## α-cristobalite SiO2(101) surface with 4.9 single silanol groups/nm², reaction O-H* + GeCl4 + H2O → O-GeCl3* + HCl + H2O (first ligand exchange), 1.63 nm² cell
r2SCAN+rVV10 results
remark: this method missed its lab check on barriers; a higher saddle may lie on the way; a lower path may exist
activation barrier (from the adsorbed state): 0.63 eV
transition-state energy (relative to the separated reactants): -0.65 eV
reverse barrier (from an intermediate): 0.30 eV
overall barrier (largest rise from any state to a later one, desorption included): 1.37 eV